Computed values

Ir8Ni (I4/mmm, tetragonal) by GFN1-xTB (tight binding) => C44 64.80 GPa, Poisson's ratio νH in the Hill approximation 0.319, longitudinal acoustic velocity (polycrystalline average) 3.633 km s⁻¹, transverse wave speed cT in a polycrystalline solid 1.871 km s⁻¹, Debye temperature from elastic constants 252.2 K
Cu3Ga (Fm-3m, cubic), keeping the Co3Ga lattice by r²SCAN => C44 130.0 GPa, Poisson's ratio νH in the Hill approximation 0.398
ScMg3AlO6 (R3m, rhombohedral) by rigid-ion Morse (force field) => C44 43.99 GPa, Poisson's ratio νH in the Hill approximation 0.356, longitudinal acoustic velocity (polycrystalline average) 8.372 km s⁻¹, transverse wave speed cT in a polycrystalline solid 3.961 km s⁻¹, Debye temperature from elastic constants 592.7 K
Tl2GaAl2N5 (I-4m2, tetragonal) by PET-OMat-S+D3(BJ) (machine-learned potential) => C44 58.28 GPa, Poisson's ratio νH in the Hill approximation 0.326, longitudinal acoustic velocity (polycrystalline average) 5.458 km s⁻¹, transverse wave speed cT in a polycrystalline solid 2.771 km s⁻¹, Debye temperature from elastic constants 391.4 K